Simulation summary

According to LDA, Pb3GeSe4 (P4/mmm) (remark: doubtful: it includes the strain energy of another functional's geometry) has a formation enthalpy of -0.39 eV atom⁻¹.